Simulation summary

Calculations on Mn (space group P6_3/mmc, no. 194) with rev-vdW-DF2+SOC yield a DOS within ~0.2 eV of EF of 1.228 states/eV per atom.